Ag2GaSc (P6_3/mmc, no. 194) by DFT-r2SCAN -> incompressibility 98 GPa
Ni4Zn3In (R-3m) by DFT-r2SCAN -> number of electrons in occupied 3d states per Ni atom 9.0, occupied Ni 3d band center relative to the Fermi level -1.77 eV, number of electrons in occupied 3d states per Zn atom 10, occupied Zn 3d band center relative to the Fermi level -7.43 eV, number of electrons in occupied 5s states per In atom 1.3, occupied In 5s band center relative to the Fermi level -6.87 eV
Pd8Sb2S (C2/m) by DFT-r2SCAN -> number of electrons in occupied 3p states per S atom 4.4, occupied S 3p band center relative to the Fermi level -5.94 eV
skutterudite IrP3 by DFT-r2SCAN -> modulus of elasticity in shear 128 GPa, modulus of elasticity 311 GPa, Poisson's ratio ν 0.22, density 7.28 g/cm3, B 183 GPa, universal anisotropy index A^U 0.00 [observed: density 7.36 g/cm³ (skutterudite, 298 K, X-ray density)]
C13H10Cl2O3S (P-1, no. 2) by r²SCAN+rVV10 -> E above hull 261 meV/atom, E_coh 4.96 eV per atom, density 1.66 g/cm3
Nb2Ni3S8 (Pbam, no. 55) by DFT-HSE06 -> calculated energy band gap 0.84 eV
CsMn4O8 (C2/m, no. 12) by r²SCAN+U -> average electron effective mass 2.40 m₀
Cd2MnO6Pu (R-3, no. 148) by r²SCAN+U -> number of electrons in occupied 4d states per Cd atom 9.9, DOS-weighted average of E − E_VBM over occupied Cd 4d states -7.52 eV, number of electrons in occupied 3d states per Mn atom 4.7, DOS-weighted average of E − E_VBM over occupied Mn 3d states -4.48 eV, number of electrons in occupied 6d states per Pu atom 1.6, DOS-weighted average of E − E_VBM over occupied Pu 6d states -4.00 eV
PSc5Se5 (C2/m, no. 12) by DFT-r2SCAN -> incompressibility 77 GPa
In2Se (I4_1/amd, no. 141) by r²SCAN+rVV10 -> number of electrons in occupied 5s states per In atom 1.2, occupied In 5s band center relative to the Fermi level -4.68 eV, number of electrons in occupied 5p states per In atom 1.6, number of electrons in occupied 4p states per Se atom 4.5, occupied Se 4p band center relative to the Fermi level -3.00 eV
Br3CoRb (P6_3/mmc, no. 194) by r²SCAN+U+rVV10 -> ⟨μ_spin(Co)⟩ including induced moments 3 μ_B
Al9Ga2SiZr4 (Pmmm, no. 47) by DFT-r2SCAN -> reflectance (λ = 450 nm) 56 %, reflectance (λ = 550 nm) 58 %, reflectance (λ = 633 nm) 57 %, reflectance (λ = 650 nm) 57 %
Al12CrNi (Amm2, no. 38) by DFT-r2SCAN -> maximum spin moment within an atomic sphere 0.90 μ_B
Ga2Pd2Sm (I4/mmm, no. 139) by DFT-r2SCAN -> number of electrons in occupied 4p states per Ga atom 2.3, occupied Ga 4p band center relative to the Fermi level -2.85 eV
Bi3Se6Y (P2_1/m, no. 11) by r²SCAN+rVV10 -> formation enthalpy -0.85 eV per atom
Ag3Ba2S6U (C2/m, no. 12) by r²SCAN+rVV10 shifted to the HSE06 gap -> static index of refraction (electronic only) 2.61, high-frequency dielectric constant 6.79, RI at 589 nm 3.27, Δn(λ → ∞) 0.116, birefringence Δn at 589 nm 0.529, direct-transition absorption onset at α = 1 × 10⁴ cm⁻¹ 2.08 eV
CaO11Ti5 (Pnma, no. 62) by DFT-HSE06 -> calculated energy band gap 4.17 eV
AuMg2Zn6 (C2/m, no. 12) by DFT-r2SCAN -> unscreened Drude plasma frequency ħω_p 6.23 eV, minimum principal-axis bare plasma energy ħω_p,min 5.77 eV, ħω of the lowest plasmon 11.55 eV, localized surface plasmon resonance quality factor −ε_1/ε_2 at 633 nm 0.50, fraction of incident sunlight absorbed by an opaque specimen 27 %, visible transmittance T_vis at a film thickness of 10 nm 15 %
Sr2InSn2 (C2/m) by DFT-r2SCAN -> DOS at E_F with SOC 0.26 per eV per atom
Rh2B (Pnma) by DFT-r2SCAN -> average Rh Bader charge -0.11 e, average B Bader charge 0.22 e
CaIn6Te10 (C2) by r²SCAN+rVV10 shifted to the HSE06 gap -> static index of refraction (electronic only) 2.83, high-frequency dielectric constant 8.03, RI at 589 nm 3.33, Δn(λ → ∞) 0.055, birefringence Δn at 589 nm 0.160, direct-transition absorption onset at α = 1 × 10⁴ cm⁻¹ 1.90 eV
Al5IrPtSr (Imm2, no. 44) by DFT-r2SCAN -> reflectance (λ = 450 nm) 48 %, reflectance (λ = 550 nm) 51 %, reflectance (λ = 633 nm) 62 %, reflectance (λ = 650 nm) 63 %
La2MnCrO6 (P21/c) by r²SCAN+U -> DOS effective mass m_d* of the conduction band 1.2 m₀, electron effective density of states (Nc) at 300 K 3.3e+19 cm⁻³, energy of the next same-spin conduction band above the lowest conduction band 1.63 eV, hole mass 1.3 m₀, hole DOS effective mass 2.4 m₀, N_v at 300 K 9.5e+19 cm⁻³
F3Ir (Fd-3m, no. 227) by r²SCAN shifted to the HSE06 gap -> static index of refraction (electronic only) 1.74, high-frequency dielectric constant 3.01, RI at 589 nm 1.79, V-number 17, direct-transition absorption onset at α = 1 × 10⁴ cm⁻¹ 3.59 eV, calculated optical absorption onset relative to E_g 0.10 eV
C10H14MnN4O8 (P-1, no. 2) by r²SCAN+rVV10 -> formation enthalpy -0.55 eV per atom
Hf3Mn2Rh (P4/mmm, no. 123) by DFT-r2SCAN -> nearest-neighbour Hf–Mn distance 2.70 angstrom, nearest-neighbour Hf–Rh distance 2.81 angstrom
AlBaO6Os (P312, no. 149) by DFT-r2SCAN -> formation enthalpy -2.21 eV per atom
Ca2Ir3Rh (R-3m, no. 166) by DFT-r2SCAN -> DOS at E_F with SOC 0.88 per eV per atom, cohesive energy per atom with spin-orbit coupling (SOC) 5.28 eV per atom
LuO9Ta3 (P2_1/m, no. 11) by r²SCAN shifted to the HSE06 gap -> direct-transition absorption onset at α = 1 × 10⁴ cm⁻¹ 5.12 eV, calculated optical absorption onset relative to E_g 0.15 eV, direct-transition absorption onset at α = 10 × 10⁴ cm⁻¹ 5.29 eV, absorption coefficient at 589 nm from direct transitions 0.00 per μm, ideal solar cell efficiency for a 0.5 μm thick absorber with direct absorption only 0.0 %
Br6RbTa (F-43m, no. 216) by r²SCAN+rVV10 -> VB1–VB2 splitting 0.00 eV
C17H17BrClNO3 (P-1, no. 2) by r²SCAN+rVV10 -> VB1–VB2 splitting 0.15 eV
Sr3Fe2TiO9 (P4/mmm) by r²SCAN+U -> average Bader volume of Sr 15.2 Å^3, average Bader volume of Fe 6.7 Å^3, average Bader volume of Ti 6.5 Å^3, average Bader volume of O 12.1 Å^3